| Compound | Symmetry | System | Functional | Remark | Result | expt. |
|---|---|---|---|---|---|---|
| trigonal niobium tungsten molybdenum selenide NbW2MoSe8 | P3m1 | (0001) in-plane biaxial strain of -3.6%, no out-of-plane cell relaxation | GFN1-xTB (tight binding) | - | electronic DOS in a window of about ±0.4 eV centered on the Fermi energy 0.320 states/eV per atom; E_strained − E_unstrained 27.21 meV per atom; average in-plane stress (σ_xx + σ_yy)/2 (tensile > 0) -6.803 GPa | - |
| rhombohedral GaAl4PAs4 | R3m | +2% equibiaxial strain in (0001) | PBE | without LO-TO splitting | highest-frequency Γ mode without LO–TO splitting 418 1/cm | - |
| HfNbSe4 | R-3m | at 6 GPa | r²SCAN | - | electronic DOS in a window of about ±0.2 eV centered on the Fermi energy 0.665 states/eV per atom | - |
| fcc elemental iron | - | - | PBE | not the ground state | crystallographic density D_x 8.799 g cm⁻³; average nearest-neighbour interatomic distance 2.461 Å; lattice parameter along the a axis 3.480 Å; mean Fe-site bond distance (CN = 12) 2.461 Å | density = 7.65 g/cm³ (γ, fcc, high-temperature phase), a = 3.647 Å (γ, cF4, high-temperature phase) |
| cubic HfAl2 intermetallic | Fd-3m | - | PBEsol | - | formation energy per atom -0.45 eV atom⁻¹ | - |
| monoclinic rubidium silver gold sulfide RbAgAu6S4 | Cm | in the RbKAu6S4 lattice | PBEsol+D3(BJ) | - | calculated band gap E_g 0.50 eV | - |
| monoclinic titanium niobium nickel silicide Ti5Nb2NiSi8 | Pm | -1% equibiaxial strain in (001) | PET-OMat-S (machine-learned potential) | - | volume 14.9 Å³ per atom | - |
| hexagonal yttrium lutetium chloride YLuCl6 | P-6 | - | PBEsol | - | crystallographic density D_x 4.335 g cm⁻³; average nearest-neighbour interatomic distance 2.711 Å; lattice parameter along the a axis 7.399 Å; c lattice constant 3.851 Å; mean Y-site bond distance (CN = 9) 2.805 Å | - |
| monoclinic barium strontium zinc oxide BaSr2Zn3O6 | C2 | - | revPBE | without LO-TO splitting | highest-frequency Γ mode without LO–TO splitting 568 1/cm | - |
| monoclinic Mg4SSe3 | Pm | - | PBEsol | - | shortest Se nearest-neighbour distance 2.551 Å; longest Se–X distance (X = first-shell neighbor) 2.583 Å | - |
| orthorhombic indium gold selenide InAu3Se2 | Pmma | - | PBEsol | - | formation energy per atom 0.08 eV atom⁻¹ | - |
| TaMo3S4Se4 | P3m1 | +2% biaxial strain in the (0001) plane, other dimensions held | GFN1-xTB (tight binding) | doubtful: it relaxed to a cell whose proportions differ from the given one's by over 8% | electronic DOS in a window of about ±0.4 eV centered on the Fermi energy 0.281 states/eV per atom; E_strained − E_unstrained 8.151 meV per atom; average in-plane stress (σ_xx + σ_yy)/2 (tensile > 0) 3.313 GPa | - |